Computed values

Zn<sub>2</sub>Cd<sub>3</sub>SeS<sub>4</sub> in Cm by optPBE-vdW => hole effective mass (harmonic mean over directions) 0.288 m_e
MoWAu8 in Cmmm by EAM (force field) => lowest optical-branch frequency at the BZ center (negative for an imaginary mode) 44.20 1/cm
Hf3ZrV2N6 in P-6m2 by PBEsol => theoretical bandgap energy 0.00 eV
Cr<sub>2</sub>GaC in R3m by HSE06 => density of states within about 0.2 eV of the Fermi energy 0.277 states/eV per atom, Fermi velocity averaged over the Fermi surface 4.499 10⁵ m/s